Simulation summary

Within r2SCAN, the complex formed by Mn substituting for Ga and H at an interstitial site in wurtzite GaN [P6_3mc, No. 186] is found to have a double donor level (+2/+1) above Ev of 0.13 eV and a donor level (+1/0) above Ev of 0.92 eV.
The complex formed by N substituting for C and P substituting for C in 4H-SiC [P6_3mc, No. 186] was studied in r2SCAN, where its double donor level (+2/+1) above Ev equals 2.16 eV and its donor level (+1/0) above Ev equals 2.29 eV.
A Ga monovacancy in GaAl3Sb4 (gallium aluminum antimonide) [P-43m, No. 215] was studied in r2SCAN+rVV10 with HSE06 band edges (remark: further charges may be stable), where its double acceptor level (-1/-2) above Ev equals 0.57 eV, its double acceptor level (-1/-2) below Ec equals 0.56 eV, its triple acceptor level (-2/-3) above Ev equals 0.82 eV and its triple acceptor level (-2/-3) below Ec equals 0.30 eV.
Ba on Sn's site in BaSnS3 [Pnma] was studied in r2SCAN+rVV10 with HSE06 band edges (remark: further charges may be stable), where its double acceptor level (-1/-2) above Ev equals 1.00 eV and its double acceptor level (-1/-2) below Ec equals 0.68 eV.